Calculations on SrPd3B (Imma) (at the lattice parameters of SrNi3B) with DFT (LDA) yield a DOS near E_F (about ±0.2 eV) of 0.277 states/eV per atom.

Calculations on MAX-phase V2GaC with DFT-HSE06 yield a DOS near E_F (about ±0.2 eV) of 0.432 states/eV per atom.

With DFT-PBEsol, we obtain for In5N2Sb3 (Imm2) a DOS near E_F (about ±0.2 eV) of 0.252 states/eV per atom.

Calculations on Hf4C3O (R-3m) with DFT-r2SCAN yield a DOS near E_F (about ±0.2 eV) of 0.272 states/eV per atom.